Computed values

We ran HSE06 on r2SCAN geometries on an O atom (neighbours Ga at 1.82 Å (which has 3 O), Zn at 1.96 Å (4 O), In at 2.06 Å (4 O); 2.75 Å from the defect) at an O vacancy holding one H (charge 0; as H on metal; the missing O was bonded to 2 In and 1 Ga; nearest metals Ga at 1.8 Å, In at 2.2 Å, In at 2.4 Å, Ga at 3.3 Å and Zn at 3.3 Å) in InGaZnO4 in a low-density amorphous state at 4.75 g/cm³ (remark: a learned potential made the glass; it may ionize in a larger cell; this form is never the stable one in HSE06) and found that its local s spin magnetization inside the PAW sphere is 0.008 electrons and its p contribution to the atom's net spin in its projector augmented-wave (PAW) sphere is 0.026 electrons.